formula  symmetry  system  functional  remark  result
Zn5S3SeTe  Imm2  (100) surface, 5.9 Å film  LAK  doubtful: it includes the strain energy of another functional's geometry  γ_surf 0.5 J/m²
ordered Cd0.5Zn0.5S0.5Se0.5  P3m1  In_{Cd} center (next to 1 S and 3 Se), 1 in 8  DFT (LDA)  doubtful: it includes the strain energy of another functional's geometry  substitution energy 0.8 eV